{"compound": "α-cristobalite SiO2(101) with 4.9 single silanols per nm²", "system": "recoil ejection of OH from the surface, kick along the outward normal to the group OH as a whole, which has 1 O-Si bond to the surface and whose O lies 0.18 Å below the highest atom, 1.63 nm² cell at 0 K, one trajectory after a recoil of 7.357 eV", "method": "r2SCAN molecular dynamics", "normal translational energy of OH at t = 6.15 fs [eV]": 5.58, "normal translational energy of OH at t = 13.55 fs [eV]": 3.34, "normal translational energy of OH at t = 22.46 fs [eV]": 1.82, "normal translational energy of OH at t = 35.96 fs [eV]": 1.00, "normal translational energy of OH at t = 50.96 fs [eV]": 0.68, "normal translational energy of OH at t = 70.46 fs [eV]": 0.50}